At the r2SCAN+U shifted to the HSE06 gap level, Bi2ZnFeO6 (R3) shows a refractive index at 589 nm (E ⊥ c) of 2.74 and a refractive index at 589 nm for light polarized along c of 2.33. According to r2SCAN shifted to the HSE06 gap, Y2MnS4 (Cmc21) has a refractive index along the a axis at 589 nm of 2.69, a n (E ∥ b, λ = 589 nm) of 2.66 and a refractive index at 589 nm for light polarized along c of 2.61. At the r2SCAN+rVV10 shifted to the HSE06 gap level, CsLiHgSe₂ (I-4m2, #119) shows a refractive index at 589 nm (E ⊥ c) of 2.77 and a refractive index at 589 nm for light polarized along c of 2.67. According to r2SCAN+rVV10 shifted to the HSE06 gap, Y2AtBr2 (C2/m) has a refractive index (589 nm, 47° from c) of 2.34, a real part of the refractive index at 589 nm with the electric field 16° off the a axis of 2.33 and a n (E ∥ b, λ = 589 nm) of 4.82.